First-principles data

When monolayer Ga2Se3 in the α-In2Se3 structure (in a form that is polar, but stacked as AbBaC, on its own relaxed lattice) is calculated with LDA (remark: not checked against measurements; the gap closes away from the polar form, so it's sensitive to the k-mesh), the total-energy difference E − E(polar) is 12.80 meV per 5-atom cell.
We ran LDA on monolayer Ga2S3 in the α-In2Se3 structure (at -4% biaxial strain, in a form with sixfold metals and the middle anion centred (AbCaB), on the polar form's lattice) (remark: not checked against measurements) and found that its total-energy difference E − E(polar) is 152.52 meV per 5-atom cell.
We ran LDA on monolayer In2S3 in the α-In2Se3 structure (at -2% biaxial strain, in a form with sixfold metals and the middle anion moved along a lattice vector, on the polar form's lattice) (remark: not checked against measurements) and found that its total-energy difference E − E(polar) is -105.86 meV per 5-atom cell.
When 1L α-In2Se3 (at -1% biaxial strain, in a form with sixfold metals and the middle anion centred (AbCaB), on the polar form's lattice) is calculated with HSE06 on r2SCAN+rVV10 geometries (remark: not checked against measurements), the total-energy difference E − E(polar) is 156.62 meV per 5-atom cell.